DFT results

1. polar orthorhombic (Pca21) HfO2 with In on 6.25% of the cation sites and compensating vacancies on 1.56% of the O sites, (111) film at 0% biaxial strain, one quasi-random Hf30In2O63 cell, single domain, axis 1 the long one and 3 along the polarization as counted from fluorite: r2SCAN (remark: not checked against measurements) elastic constant C44 90 GPa, elastic constant C55 84 GPa, elastic constant C66 120 GPa
2. β-ZrF4(100), reaction Zr* + 4 F* + 4 Zn(C2H5)2(g) → Zr vacancy + Zr(C2H5)4(g) + 4 ZnF(C2H5)(g) at a top Zr atom (originally bonded to 6 F), 1.54 nm² cell: HSE06-D3(BJ)//r2SCAN+rVV10 (remark: r2SCAN+rVV10 missed its lab check on which materials etch) overall reaction energy, normalized per atom removed 8.07 eV
3. gaseous Rh(acac)3, name: tris(acetylacetonato)rhodium: ωB97M-V//ωB97X-D3(BJ) (remark: not checked against measurements) vertical ionization potential 7.80 eV, adiabatic ionization energy 7.52 eV, adiabatic electron affinity (AEA) 0.76 eV, first VDE of the corresponding monoanion 2.14 eV
4. cubic scandium sesquioxide, substitutional H impurity at the O site (H_O): r2SCAN d_min(H–Sc), q = +1 2.17 Å, magnitude of the H displacement from its lattice site for defect charge +1 0.03 Å, d_min(H–Sc), q = 0 2.08 Å, magnitude of the H displacement from its lattice site for defect charge 0 0.03 Å, d_min(H–Sc), q = -1 2.00 Å, magnitude of the H displacement from its lattice site for defect charge -1 0.29 Å
5. gaseous Zn(NHMe)2, name: bis(methylamido)zinc: binary-encounter-Bethe (BEB) theory on Hartree-Fock orbitals with an ωB97M-V threshold (remark: not checked against measurements) total EI cross section (10 eV) 0.626 Å², total EI cross section (12 eV) 1.30 Å², total EI cross section (15 eV) 2.50 Å², total EI cross section (20 eV) 5.21 Å², total EI cross section (30 eV) 9.22 Å², total EI cross section (50 eV) 12.8 Å²
6. aluminium [No. 225], P at an interstitial site (P_i): RPBE (remark: not checked against measurements; a host atom left its site as it relaxed; may not be converged with the cell's size) site energy of P relative to its most favourable site, E_f − E_f,min 1.19 eV
7. [MnCl2(OH)(H2O)2]⁻ anion in water, trigonal bipyramidal, sextet: B3LYP-D4/C-PCM with 12 explicit outer waters mean bond length ⟨Mn–Cl⟩ 2.471 Å, mean bond length ⟨Mn–OH⟩ 2.055 Å, mean Mn–O(H2O) bond length 2.282 Å, total number of HBs donated to the outer solvating waters 5, no. of H-bonds accepted from outer H₂O 9
8. amorphous oxide of In and Zn in the atomic ratio 1:1, In atom (bonded to 5 O; 3.49 Å from the defect) at an O vacancy holding one H (charge +1; as H on metal; the missing O was bonded to 3 In and 1 Zn; nearest metals In at 2.0 Å, In at 2.3 Å, In at 2.5 Å, Zn at 2.6 Å and Zn at 2.6 Å): HSE06 on r2SCAN geometries (remark: such values missed their lab check, which had only other elements; a learned potential made the glass) C_Q(¹¹⁵In) -173 MHz
9. clean Co(0001) surface, reaction Hf(NMe2)4 → C8H23HfN4* + H* (by C-H scission; Hf(NMe2)4 = tetrakis(dimethylamido)hafnium) at a full inhibitor layer of bis(dimethylamino)dimethylsilane (bound by SiMe2(NMe2)2 → SiC6H17N2* + ½ H2; 0.7 per nm²), 1.47 nm² cell, gas at 10 Pa: transition-state theory on rev-vdW-DF2//r2SCAN+rVV10 (remark: not checked against measurements; assumes that the H is carried off; with estimated vibrations) log10 of the net rate per site in s⁻¹ at 150 °C, ignoring competing reactions -3.9, log10 of the net rate per site in s⁻¹ at 250 °C, ignoring competing reactions -4.0, log10 of the net rate per site in s⁻¹ at 350 °C, ignoring competing reactions -4.2
10. amorphous Al2O3 with 7.2 OH per 100 Å² of surface, reaction O-H* + MoF6 → O-MoF5* + HF at a full inhibitor layer of ethanol (bound by EtOH + OH* → C2H5O* + H2O; 5.4 per nm²), 1.11 nm² cell: optB88-vdW//r2SCAN+rVV10 (remark: not checked against measurements; from a constrained structure, not a true saddle; one patch of a glass that a learned potential made; the slab has a lower form) ΔE‡ relative to the separated reactants -0.01 eV, activation barrier relative to the adsorbed state 0.60 eV, shift of the transition-state energy by the inhibitor, inhibited less uninhibited surface, each at its best site 0.92 eV
11. hexagonal gallium mononitride, N-on-Ga antisite (N_Ga), in its lowest form at each charge: r2SCAN (remark: not checked against measurements) relaxation volume in charge state +1 with the Fermi level at the valence band maximum -7.0 Å³, trace of the relaxation volume tensor for q = +1, EF at the CBM -1.3 Å³, ∂E^f/∂ε_biax, (001) plane, tensile ε > 0, q = +1, EF = VBM 278 meV/%, formation energy change per unit tensile strain under [100] uniaxial stress, q = +1, EF at the valence band maximum 94 meV/%
12. tantalum(IV) carbide [No. 225], randomly distributed Ti_Ta substitutional defects, 12.0 per 100 lattice sites, or 24% of the Ta sites: PBEsol d_min(Ti–Ti) 3.06 Å, minimum Ti–Ta nearest-neighbor distance 3.06 Å, minimum Ti–C nearest-neighbor distance 2.15 Å, d_min(Ta–Ta) 3.07 Å, minimum Ta–C nearest-neighbor distance 2.16 Å, d_min(C–C) 3.06 Å
13. bulk GaF3 [R-3c], etch reaction GaF3(s) + 2 HNMe2(g) → GaF(NMe2)2(g) + 2 HF(g): rev-vdW-DF2//r2SCAN+rVV10 (remark: only r2SCAN+rVV10 has a lab check's verdict) overall reaction energy, normalized per atom removed 2.90 eV
14. rutile SnO2 [P42/mnm], Ga on Sn's site: HSE06 (remark: a charge may not be stable; not checked against measurements) FWHM at room temperature of the luminescence from electron capture by a centre of charge 0 0.69 eV
15. α-cristobalite SiO2(101) with a single-silanol density of 4.9 nm⁻², reaction O-AlMe2* + OH → O-AlMe(CH2)* + H2O (hydrogen abstraction by a radical; following O-H* + AlMe3 → O-AlMe2* + CH4; the grafted Al is bonded to one O and one OH of the surface), 1.63 nm² cell: RPBE//r2SCAN+rVV10 (remark: not checked against measurements; no saddle was found) overall barrier height including desorption, max(Ej − Ei) over all states i and later states j 0.01 eV
16. substitutional Al_Hf defect at the (010) 180° domain wall of Pca2_1 Hf0.5Zr0.5O2, with the tetragonal pattern kept and the polar layers in register, cations ordered in planes that alternate along c, at +1% biaxial strain across the polar axis, charge -1, defect at (0, 0, 0) of the non-polar parent's cell, one defect per 53 Å² of wall: r2SCAN on r2SCAN+rVV10 geometries (remark: not checked against measurements; uncorrected for its images' field, which can attract the wall) energy difference between the two domains (absolute value) 0.001 eV
17. Si(100)-2×1 fully covered by Br-Si-Si-Br dimers, one impact of a neutral 50 eV Ar atom, incident along the normal, aimed at a point 0.1 Å from the highest atom, which is Br, on a line that passes 0.10 Å from Br 2.1 Å above the top and 0.70 Å from Si at the top, slab at 0 K, at the moment of the greatest force on the projectile: r2SCAN (remark: not checked against measurements; one trajectory, not a mean) potential energy referenced to the undisturbed surface and a distant projectile 34.94 eV
18. hydrogenated amorphous silicon nitride (SiN:H) with 20% H (modelled as Si44N62H26), one H2 molecule: r2SCAN on r2SCAN+rVV10 geometries (remark: not checked against measurements; the glass is a bond-switching model) median over 5 cells of the minimum solution energy (relative to the free gas, negative if bound) 0.04 eV
19. fluorinated monoclinic HfO2(-111), with 18.3 F per nm², ligand transfer F* + Sn(acac)2 → acac* + SnF(acac), which hands acac to a top Hf atom (originally bonded to 5 F and 3 O), 1.31 nm² cell: rev-vdW-DF2//r2SCAN+rVV10 (remark: r2SCAN+rVV10 missed its lab check on barriers; a lower path may exist; crowded by its periodic images; the starting site has a lower form; the surface is metastable, as it has a lower form) Ea from the adsorbed state 0.27 eV, saddle-point energy relative to the separated reactants -0.37 eV, ETS − E_products(ads) 1.52 eV
20. Ti(OMe)4 adsorbed on a free monolayer of MoS2, coverage 0.72 per nm², intact: r2SCAN+rVV10 (remark: not checked against measurements; counts from the monomer, though the vapour can be largely dimers) adsorption energy (negative if bound) -0.63 eV
21. elementary step CN_ads → C_ads + N_ads at the Si-terminated TaSi2(10-12) surface: harmonic transition-state theory on RPBE//rev-vdW-DF2 (remark: the surface itself rearranges) log10 of the forward rate coefficient in s⁻¹ at 200 °C 3.4, log10 of the forward rate coefficient in s⁻¹ at 300 °C 5.0, log10 of the forward rate coefficient in s⁻¹ at 400 °C 6.2, log10 of the reverse rate constant in s⁻¹ at 300 °C, per site at unit coverages 1.5
22. aluminium nitride [No. 186], wurtzite structure, in compression along [2-1-10], other stresses relaxed: r2SCAN (remark: past the first instability in r2SCAN) transverse strain ε⊥ orthogonal to [0001] and the load under an applied compressive strain of 16% 3.8 %, transverse strain ε⊥ orthogonal to [0001] and the load under an applied compressive strain of 18% 4.4 %, transverse strain ε⊥ orthogonal to [0001] and the load under an applied compressive strain of 20% 4.5 %, transverse strain ε⊥ orthogonal to [0001] and the load under an applied compressive strain of 22% 4.9 %, transverse strain ε⊥ orthogonal to [0001] and the load under an applied compressive strain of 24% 5.2 %, transverse strain ε⊥ orthogonal to [0001] and the load under an applied compressive strain of 26% 5.5 %
23. indium gallium zinc oxide [No. 10], substitutional Sn impurity at the Ga site paired with F at an interstitial site (Sn_Ga–F_i), Ga and Zn ordered in rows, charge +1, spin 1/2, about Cs symmetry, nucleus: O with 1 Ga at 1.90 Å and 2 Zn at 1.99 Å, 2.22 Å from the atom with the most spin: PBEsol on HSE06 geometries ¹⁷O isotropic hyperfine coupling constant -41.6 MHz, anisotropic part b of the ¹⁷O hyperfine interaction (A∥ = a_iso + 2b) -65.2 MHz, quadrupolar coupling constant χ of oxygen-17 -4.92 MHz, spin-up minus spin-down electron count in the atom's Voronoi cell 0.408 electrons
24. the reaction CH3CH(CH3)CHC(CH3)CH3* → CH3C(CH3)CHC(CH3)CH3* + H* on Ru(10-15): optB88-vdW//rev-vdW-DF2 (remark: not checked against measurements) reaction energy for separately adsorbed reactants and products -0.60 eV
25. thermal ALD of TiSi2 with TiI4 precursor followed by SiH3Cl co-reactant on TiSi2(021) (C49 phase, Si termination, a < c < b), doses: 10 Pa for 2 s then 100 Pa for 10 s, with 5 s purges: a mean-field microkinetic model on r2SCAN+rVV10//rev-vdW-DF2 (worse than guessing on published processes) (remark: this model missed its lab check; some by-products' volatility is assumed) lower bound of the atomic layer deposition temperature window, scanned over 50–400 °C 300 °C, maximum deposition temperature within the ALD window, scanned from 50 to 400 °C 400 °C
26. scandium-doped tetragonal ZrO2 (space group P42/nmc) with Sc on 6.25% of its cation sites and compensating vacancies on 1.56% of its O sites, clamped to the polar phase's (111) plane at -3% biaxial strain, in its own lowest orientation, one quasi-random Zr30Sc2O63 cell: LDA (remark: not checked against measurements; the tetragonal cell is distorted, and is tetragonal only on average) min(apc, bpc, cpc) 5.016 Å, second-longest pseudocubic lattice parameter 5.020 Å, longest pseudocubic lattice constant 5.105 Å
27. (110)-oriented GaAs whose outermost Ga atoms each carry one OH and whose outermost As atoms each carry one H, Cl atom (in Cl3Hf; bonded to Hf; Cl-Hf 2.36 Å) of the adsorbed product of the step O-H* + HfCl4 → O-HfCl3* + HCl, coverage 0.74 per nm²: r2SCAN ΔSCF on r2SCAN+rVV10 geometries (remark: not checked against measurements; the surface is metastable, as it has a lower form; the product may have lower forms) Cl 2p3/2 core-electron binding energy shift (ΔCEBE) relative to Cl bound to Hf in an isolated HfCl4 molecule -3.03 eV, Cl 2p3/2 binding-energy shift excluding final-state relaxation, relative to Cl bound to Hf in gaseous HfCl4 -1.93 eV, final-state component ΔE_final of the Cl 2p3/2 shift from Cl bonded to Hf in HfCl4 gas -1.10 eV
28. Si dangling bond (backed by one Ge, one O and one Si) near the interface of HfO2/SiO2 on Si0.75Ge0.25(001) strained to Si, 0.6 Å into the Si0.75Ge0.25 from interface 1, the upper (001) face of Si0.75Ge0.25 against SiO2, total charge 0, reaction: Si-H + H′2 → Si-H′ + HH′: r2SCAN + harmonic transition-state theory (remark: one path at one site in one model; more than one step, with one saddle converged; only H's modes are counted; no tunnelling; the same calculation in HSE06 missed its lab check) forward kinetic isotope effect, kH/kD, at 125 °C 2.4, forward kinetic isotope effect, kH/kD, at 400 °C 2.1, reverse-rate isotope ratio, H over D, at T = 125 °C 2.2, reverse-rate isotope ratio, H over D, at T = 400 °C 2.1
29. non-polar orthorhombic (Pbcn) Hf0.5Zr0.5O2 with Mg on 3.12% of the cation sites and compensating vacancies on 1.56% of the O sites, stress-free, one quasi-random Zr16Hf15MgO63 cell: r2SCAN+rVV10 ECN of Mg 4.9, mean interatomic distance from Mg to its bonded neighbors 2.037 Å, ECN of Hf 5.7, mean interatomic distance from Hf to its bonded neighbors 2.078 Å, ECN of Zr 5.7, mean interatomic distance from Zr to its bonded neighbors 2.092 Å
30. P21/c Hf0.5Zr0.5O2 co-doped with 6.25% La and 3.12% Ge on the cation sublattice, charge-compensated by vacancies on 1.56% of O sites, stress-free, one quasi-random Zr15Hf14La2GeO63 cell: LDA (remark: not checked against measurements) relative energy with respect to the ferroelectric Pca2_1 phase -21.3 meV per formula unit
31. gas-phase dissociative electron attachment e⁻ + PH2(iPr) → PH2⁻ + iPr: PBE0-D3(BJ)//ωB97X-D3(BJ) (remark: not checked against measurements) minimum energy thermochemically required for the reaction at 0 K 1.56 eV
32. CH3NC(CH3)NC(ads) → CH3CNCH3(ads) + CN(ads) on mixed-terminated (Al/Ni) NiAl(110): rev-vdW-DF2 r(N···C) of the scissile bond in the transition structure 1.85 Å, imaginary frequency of the transition state (magnitude, rigid slab) 293 cm⁻¹, net Bader charge on the adsorbate in the activated complex -2.04 e, zero-point energy correction to the forward activation energy -0.07 eV